CaZn$_{3}$Se$_{3}$Te (R3m) by GGA-PBEsol => volume 26.4 Å³/atom
Ga$_{2}$Al$_{5}$N$_{7}$ (R3m) by DD-RSH-CAM+SOC => computed smallest direct gap 4.898 eV
NO$_{2}$ (P-1), 4 GPa by LDA => computed band gap 1.76 eV
TlNa2AsSe4 (I-42m, No. 121) by GGA-PBEsol => formation energy -0.49 eV/atom
Mg$_{7}$Zn (Fm-3m) by r²SCAN+D3(BJ)+SOC => volume 20.8 Å³/atom
D1a TiCu$_{4}$ by GGA-PBEsol => bulk modulus 163 GPa
BaAgP (P-6m2) by GGA-PBEsol (remark: doubtful: the gap is so narrow that the bands may be crossed or inverted) => computed band gap 0.06 eV
Hf4Cr (I4/m), at 6 GPa by HSE => computed band gap 0.00 eV